GAM run on Ga₅P₂As₂Sb [R3m], pressure: 6 GPa finished: average volume per atom = 22.4 Å³ per atom
SevenNet-0 (machine-learned potential) run on Ga3AlP4 [P-4m2], -0.75% biaxial strain in the (001) plane finished: strain energy per atom = 0.669 meV per atom, avg. in-plane stress (+ = tension) = -0.689 GPa
r2SCAN+SOC run on FrLiMgTeSe [C2221] finished: electron band mass = 0.22 mₑ
r2SCAN+rVV10 run on In₂YKCl₆ [R3] (remark: doubtful: it relaxed to a cell whose proportions differ from the given one's by over 8%) finished: orientationally averaged effective hole mass (harmonic average) = 2.909 mₑ
DFT (r2SCAN) run on PtTi₂ [I4/mmm] finished: formation energy per atom = -0.77 eV per atom
DFT-PBEsol run on MgSiP₂O₈ [C2/m] finished: average volume per atom = 10.1 Å³ per atom
r2SCAN+D3(BJ) run on W₂Sr₃O₉ [R3̄m] finished: electron band mass = 0.79 mₑ
DFT (r2SCAN) run on Li₂SrGeS₂Se₂ [C2], under biaxial strain of -2% in the (001) plane finished: strain energy per atom = 5.118 meV per atom, avg. in-plane stress (+ = tension) = -1.840 GPa
PET-MAD-S 1.6 (machine-learned potential) run on Cd4SSeTe2 [R3m], +0.5% biaxial strain in the (0001) plane finished: strain energy per atom = 0.358 meV per atom, avg. in-plane stress (+ = tension) = 0.371 GPa
DFT-PBEsol run on BaPdO3 [R-3] finished: lowest q = 0 optical phonon frequency ν_opt (minus sign if imaginary) = 70.57 cm⁻¹
DFT-PBEsol run on AlTi₄C₂As [P6̄m2] finished: calculated band gap = 0.00 eV
DFT-PBEsol run on V₄Ta₂AsP₅ [Cm] finished: average volume per atom = 14.1 Å³ per atom